formula & system & theory & remark & Bader charge of F (ground state) [e] & Bader charge of F (with the core hole, counting its charge) [e] & adsorbate's gain of Bader electrons with the core hole (which overstates the charge transfer) & range of the initial-state F 1s shifts over the like atoms (highest less lowest) [eV] \\
\hline
clean Rh(111) & F atom (in F3S; bonded to S; one of 3 alike) of reacted SF6 (split into F3S (on Rh) and 3 × F (on Rh)), coverage 1.01 per nm² & r2SCAN on r2SCAN+rVV10 geometries & other products may be lower & -0.67 & 0.01 & 0.59 & 0.10 \\